[SG4] AgAuTlBiCl6 [R3] (remark: doubtful: it includes the strain energy of another functional's geometry): mixing enthalpy with respect to R3 Ag2TlBiCl6 and R3 Au2TlBiCl6 = 6.777 meV atom⁻¹